compound, system, functional, r(Rh–N_amine) [Å], shortest bond distance between rhodium and an aqua ligand [Å], max. rhodium–water bond length r(Rh–O_w) [Å]
aqueous-phase [Rh(C2H8N2)(H2O)4]3+, "octahedral, singlet, ligand bound by 2 amine N; ligand, in any protonation state: ethylenediamine", B3LYP-D4/C-PCM with no outer waters, 2.031, 2.054, 2.107